Simulation summary

Crystal	Symmetry	Functional	Result	measured
tetragonal Ca₃Al₂O₆ (tricalcium aluminate)	I4/mmm, tetragonal	r²SCAN shifted to the HSE06 gap	no(589 nm) 1.80; n (E ∥ c, λ = 589 nm) 1.83	Ca3Al2O6 (cubic, Pa-3): refractive index 1.71 (clinker mineral); Ca3Al2O6 (phase not stated): refractive index 1.71 (at 589 nm, cubic)
Na2Ag2PaTe4	C2/m	r²SCAN+rVV10 shifted to the HSE06 gap	refractive index at 56° from [001] at a wavelength of 589 nm 3.21; refractive index nb at 589 nm 3.32; n (λ = 589 nm, E at 31° to a) 3.40	-